Calculated properties

Compound  Symmetry  System  Theory  Energy of a vacancy of Ag with the RPA's correction [eV]
Ag2In2TeSe3  C2, No. 5  neutral V_Ag  r²SCAN+rVV10 with the RPA's correction  0.81